GaN (P63mc), O on N's site at the threading edge (a-type) dislocation, Burgers vector 1/3⟨11-20⟩, line along [0001], glide plane (1-100), core structure: 8 ring, one defect per 10.4 Å of line
functional: r2SCAN
distance from O to its nearest atom (at the core, charge +1): 1.83 Å
Löwdin charge of O (at the core, charge +1): -0.69 e
distance of its best site from the core's centre (charge +1): 0.6 Å
excess Voronoi volume of its best site in the clean core (charge +1): 4.4 %

SiC (P63mc), O on C's site at the threading edge (a-type) dislocation, 4H polytype, b = 1/3⟨11-20⟩, line direction [0001], slip plane (1-100), lowest-energy core found, defect spacing 10.1 Å along the line
functional: r2SCAN
distance from O to its nearest atom (at the core, charge 0): 1.73 Å
Löwdin charge of O (at the core, charge 0): -0.72 e
distance of its best site from the core's centre (charge 0): 2.2 Å
excess Voronoi volume of its best site in the clean core (charge 0): 17.8 %

AlN (P63mc), interstitial O at the threading mixed (a+c) dislocation, 1/3⟨11-23⟩(1-100) slip system, dislocation line along [0001], lowest-energy core configuration found, 1 defect per 10.0 Å of dislocation length
functional: r2SCAN
distance from O to its nearest atom (in the bulk, charge 0): 1.47 Å
Löwdin charge of O (in the bulk, charge 0): -0.52 e
relaxation volume (in the bulk, charge 0): 9.0 Å³